Computed values

We ran r2SCAN, of the electrons alone, at long wavelengths on Te7O12F4 [P1] and found that its birefringence δ is 0.070 and its index of refraction is 2.066.
We ran r2SCAN, of the electrons alone, at long wavelengths on Rb3BAs2 [C2/c] and found that its birefringence δ is 0.473 and its index of refraction is 2.063.
We ran r2SCAN, of the electrons alone, at long wavelengths on tellurium(IV) oxide [P-42_1m] and found that its birefringence δ is 0.413 and its index of refraction is 2.047. Experimentally, TeO2 (phase not stated) has a refractive index of 2.35 (visible). Experimentally, TeO2 (tellurite, Pbca) has a size of the birefringence of 0.35 (single crystal, at 671 nm).
We ran r2SCAN, of the electrons alone, at long wavelengths on TlYTe2 [R-3m] and found that its birefringence δ is 0.098 and its index of refraction is 2.980.
We ran r2SCAN, of the electrons alone, at long wavelengths on LuAgTe2 [R-3m] and found that its birefringence δ is 0.137 and its index of refraction is 3.154.
We ran r2SCAN, of the electrons alone, at long wavelengths on NaSnP [P3m1] and found that its birefringence δ is 0.665 and its index of refraction is 3.004.
We ran r2SCAN, of the electrons alone, at long wavelengths on Lu2CdTe4 [Fd-3m] and found that its birefringence δ is 0.000 and its index of refraction is 2.875.
When CsPb2ClF4 [R-3m] is calculated with r2SCAN, of the electrons alone, at long wavelengths, the birefringence δ is 0.043 and the index of refraction is 1.748.